Computed values

Compound	Method	Remark	Segregation energy from its most stable site in bulk Al (negative if bound) [eV]
Si diffusion along the Σ13 (510)[001] symmetric tilt grain boundary in fcc Al	r2SCAN	this method missed its lab check	-0.43